Simulation summary

We ran LAK on r2SCAN geometries on a Ga atom (bonded to 4 O and 1 H; to 5 O without the defect; 2.17 Å from the defect) at interstitial H (charge -1; as H on metal; nearest metals Ga at 1.6 Å, Ga at 2.2 Å, Ga at 2.5 Å, Ga at 2.6 Å and Ga at 3.2 Å) in amorphous Ga2O3 (remark: such values missed their lab check; a learned potential made the glass; usually not the lowest form at this charge; includes a lasting rearrangement of the glass) and found that its ⁷¹Ga quadrupole coupling constant (C_Q) is 19.6 MHz.

When the gas-phase reaction TaCl4(OMe) → TaCl3(OMe) + Cl is calculated with a collision-limit estimate on CCSD(T)//PBE0-D3(BJ) (remark: not checked against measurements), the log10 of the upper-bound first-order rate constant (s⁻¹) in the high-pressure limit at 200 °C is -24.2, the log10 of the upper-bound first-order rate constant (s⁻¹) in the high-pressure limit at 300 °C is -17.0 and the log10 of the upper-bound first-order rate constant (s⁻¹) in the high-pressure limit at 400 °C is -11.9.

When the gas-phase abstraction SiH(N(CH3)2)3 + OH → Si(N(CH3)2)3 + H2O is calculated with transition-state theory with Eckart tunneling on r2SCAN-D4//ωB97X-D3(BJ) (remark: overstated, as the saddle lies below the reactants), the log10(k$_∞$/cm³ molecule⁻¹ s⁻¹) at 100 °C is -9.3, the log10(k$_∞$/cm³ molecule⁻¹ s⁻¹) at 200 °C is -9.6, the log10(k$_∞$/cm³ molecule⁻¹ s⁻¹) at 300 °C is -10.0 and the log10(k$_∞$/cm³ molecule⁻¹ s⁻¹) at 400 °C is -10.4.

We ran r2SCAN on $\mathrm{Si_{Ge}}$ in rutile GeO$_2$ in P4$_2$/mnm (neutral) and found that its Si self-force constant along the softest principal axis is 17.7 eV/Å², its Si self-force constant in the principal direction of intermediate stiffness is 24.5 eV/Å² and its largest eigenvalue of the on-site force-constant matrix of Si is 33.4 eV/Å².

When splitting of Al(CH3)Cl2* into co-products AlCl2* and CH3* on the (111) face of molybdenum is calculated with optB88-vdW//rev-vdW-DF2 (remark: the same calculation in rev-vdW-DF2 missed its lab check), the transition-state energy relative to the adsorbed reactant is 0.59 eV and the E$_{TS}$ − E(gas-phase reactant) is -2.83 eV.

We ran rev-vdW-DF2 on scission of surface-bound CHCHCC into surface-bound C$_2$H$_2$ and C2 on the Al/Rh termination of RhAl(110) (remark: this method missed its lab check) and found that its transition-state energy relative to the adsorbed reactant is 1.47 eV.

When a vacancy on the O sublattice at the 180° ferroelectric domain wall on (100) in polar orthorhombic (Pca2₁) HfO$_2$ (with the tetragonal pattern reversed and the polar layers in register, charge 0, defect at (0.25, 0.25, 0.25) of the non-polar parent's cell, 4-fold O site, one defect per 51 Å² of wall) is calculated with r2SCAN on r2SCAN+rVV10 geometries (remark: not checked against measurements), the domain-wall binding energy of the defect (positive = bound) is 0.096 eV and the magnitude of the defect energy difference between the two domains is 0.000 eV.

When the gas-phase dissociative ionization e⁻ + AlMe(OtBu) → Al(OtBu)⁺ + CH3 + 2 e⁻ is calculated with r2SCAN-D4//ωB97X-D3(BJ) (remark: not checked against measurements), the 0 K thermochemical limit for the reaction is 9.72 eV.